| formula | symmetry | method | result |
|---|---|---|---|
| AuK3Na2P2 | P63/mmc | r²SCAN+rVV10 | Vzz(Au) -67.6 ×10²¹ V/m²; EFG asymmetry parameter η at the Au site 0.00 |
| BCaPt3 | P-6m2 | r2SCAN meta-GGA | Vzz(Pt) -21.8 ×10²¹ V/m²; EFG asymmetry parameter η at the Pt site 0.39 |
| BiPb3Pt | P42/mnm | r²SCAN+rVV10 | Vzz(Pt) -13.0 ×10²¹ V/m²; EFG asymmetry parameter η at the Pt site 0.57; EFG asymmetry parameter η at the Bi site 0.26 |
| Mn6PtRh5 | Immm | r2SCAN meta-GGA | Vzz(Pt) -2.93 ×10²¹ V/m²; EFG asymmetry parameter η at the Pt site 0.46 |
| AuGe | P63/mmc | r2SCAN meta-GGA | Vzz(Au) -8.29 ×10²¹ V/m²; EFG asymmetry parameter η at the Au site 0.00; magnitude of the Au quadrupole coupling constant 110 MHz; highest nuclear quadrupole resonance frequency of gold 54.9 MHz |
| IrSi3Sm | I4mm | r2SCAN meta-GGA | Vzz(Ir) -10.1 ×10²¹ V/m²; EFG asymmetry parameter η at the Ir site 0.00; magnitude of the Ir quadrupole coupling constant 198 MHz; highest nuclear quadrupole resonance frequency of iridium 99.2 MHz |
| AsAuCa | P63/mmc | r2SCAN meta-GGA | Vzz(Au) 41.9 ×10²¹ V/m²; EFG asymmetry parameter η at the Au site 0.00 |
| BaCa4Rh | C2/c | r2SCAN meta-GGA | Vzz(Ba) 5.27 ×10²¹ V/m²; EFG asymmetry parameter η at the Ba site 0.14; magnitude of the Ba quadrupole coupling constant 30.1 MHz; highest nuclear quadrupole resonance frequency of barium 15.1 MHz |
| Ba5Pt | Cm | r2SCAN meta-GGA | Vzz(Pt) -13.8 ×10²¹ V/m²; EFG asymmetry parameter η at the Pt site 0.18 |
| Ag2AuS4Si | I-42m | r2SCAN meta-GGA | Vzz(Au) 10.9 ×10²¹ V/m²; EFG asymmetry parameter η at the Au site 0.00; magnitude of the Au quadrupole coupling constant 144 MHz; highest nuclear quadrupole resonance frequency of gold 72.2 MHz |
| CsF8Hg2Na | P-1 | r2SCAN meta-GGA | Vzz(Hg) 22.8 ×10²¹ V/m²; EFG asymmetry parameter η at the Hg site 0.28; magnitude of the Hg quadrupole coupling constant 213 MHz; highest nuclear quadrupole resonance frequency of mercury 108 MHz |
| Ag2AuBaMg4 | R-3m | r2SCAN meta-GGA | Vzz(Au) 7.80 ×10²¹ V/m²; EFG asymmetry parameter η at the Au site 0.00; magnitude of the Au quadrupole coupling constant 103 MHz; highest nuclear quadrupole resonance frequency of gold 51.6 MHz |
| Sr2PtAg2 | Cmcm | r2SCAN meta-GGA | Vzz(Pt) 24.4 ×10²¹ V/m²; EFG asymmetry parameter η at the Pt site 0.56 |
| AuCoLa6Ru2 | R3 | r2SCAN meta-GGA | Vzz(Au) -21.8 ×10²¹ V/m²; EFG asymmetry parameter η at the Au site 0.00 |
| BaF8Hg2 | I422 | r2SCAN meta-GGA | Vzz(Hg) 22.6 ×10²¹ V/m²; EFG asymmetry parameter η at the Hg site 0.41 |
| Cl5IrY4 | C2/m | r²SCAN+rVV10 | Vzz(Ir) 31.2 ×10²¹ V/m²; EFG asymmetry parameter η at the Ir site 0.17; magnitude of the Ir quadrupole coupling constant 616 MHz; highest nuclear quadrupole resonance frequency of iridium 310 MHz |
| Fe4Ir3Ru | I4/mmm | r2SCAN meta-GGA | Vzz(Fe) -0.13 ×10²¹ V/m² |
| YIrIn2 | Cmcm | r2SCAN meta-GGA | Vzz(Ir) -6.45 ×10²¹ V/m²; EFG asymmetry parameter η at the Ir site 0.73; magnitude of the Ir quadrupole coupling constant 127 MHz; highest nuclear quadrupole resonance frequency of iridium 69.0 MHz |
| Ag3IrY4 | R-3m | r2SCAN meta-GGA | Vzz(Ir) 9.55 ×10²¹ V/m²; EFG asymmetry parameter η at the Ir site 0.00; magnitude of the Ir quadrupole coupling constant 189 MHz; highest nuclear quadrupole resonance frequency of iridium 94.3 MHz |
| AgAu4Pd4 | I4/mmm | r2SCAN meta-GGA | Vzz(Au) -3.07 ×10²¹ V/m²; EFG asymmetry parameter η at the Au site 0.57; magnitude of the Au quadrupole coupling constant 40.6 MHz; highest nuclear quadrupole resonance frequency of gold 21.3 MHz |
| Pt4Sc3Sn4 | Immm | r2SCAN meta-GGA | Vzz(Pt) -10.4 ×10²¹ V/m²; EFG asymmetry parameter η at the Pt site 0.15 |
| SrIr2Al2 | I4/mmm | r2SCAN meta-GGA | Vzz(Ir) -7.65 ×10²¹ V/m²; EFG asymmetry parameter η at the Ir site 0.00 |
| AuBaGdSSe2 | Cmcm | r²SCAN+rVV10 | Vzz(Au) -5.52 ×10²¹ V/m²; EFG asymmetry parameter η at the Au site 0.58; magnitude of the Au quadrupole coupling constant 73.1 MHz; highest nuclear quadrupole resonance frequency of gold 38.6 MHz |
| Ba2IrPdAl4 | Amm2 | r2SCAN meta-GGA | Vzz(Ir) 28.4 ×10²¹ V/m²; EFG asymmetry parameter η at the Ir site 0.15; magnitude of the Ir quadrupole coupling constant 560 MHz; highest nuclear quadrupole resonance frequency of iridium 281 MHz |
| As2CaIrRh | I-4m2 | r2SCAN meta-GGA | Vzz(Rh) 1.04 ×10²¹ V/m² |
| Pt2RhSc4 | R-3m | r2SCAN meta-GGA | Vzz(Pt) -2.29 ×10²¹ V/m²; EFG asymmetry parameter η at the Pt site 0.00 |
| Cl6HgRbY | P-31c | r²SCAN+rVV10 | Vzz(Hg) -0.30 ×10²¹ V/m²; EFG asymmetry parameter η at the Hg site 0.00; magnitude of the Hg quadrupole coupling constant 2.82 MHz; highest nuclear quadrupole resonance frequency of mercury 1.41 MHz |
| HgO6TeZr | P-31c | r2SCAN meta-GGA | Vzz(Hg) 1.64 ×10²¹ V/m²; EFG asymmetry parameter η at the Hg site 0.00; magnitude of the Hg quadrupole coupling constant 15.3 MHz; highest nuclear quadrupole resonance frequency of mercury 7.67 MHz |
| Ag2GeHgO4 | Fmm2 | r2SCAN meta-GGA | Vzz(Hg) -29.7 ×10²¹ V/m²; EFG asymmetry parameter η at the Hg site 0.51; magnitude of the Hg quadrupole coupling constant 278 MHz; highest nuclear quadrupole resonance frequency of mercury 145 MHz |
| Ga3IrTa2 | P63/mmc | r2SCAN meta-GGA | Vzz(Ta) -1.79 ×10²¹ V/m²; magnitude of the Ta quadrupole coupling constant 137 MHz; highest nuclear quadrupole resonance frequency of tantalum 29.5 MHz; Vzz(Ir) 2.51 ×10²¹ V/m²; EFG asymmetry parameter η at the Ir site 0.00 |
| AuNi2Sc2 | P4/mbm | r2SCAN meta-GGA | Vzz(Au) 33.7 ×10²¹ V/m²; EFG asymmetry parameter η at the Au site 0.00; magnitude of the Au quadrupole coupling constant 446 MHz; highest nuclear quadrupole resonance frequency of gold 223 MHz |
| Ga2IrMn2RhTi2 | P-4m2 | r2SCAN meta-GGA | Vzz(Ir) -1.25 ×10²¹ V/m²; EFG asymmetry parameter η at the Ir site 0.00; magnitude of the Ir quadrupole coupling constant 24.6 MHz; highest nuclear quadrupole resonance frequency of iridium 12.3 MHz |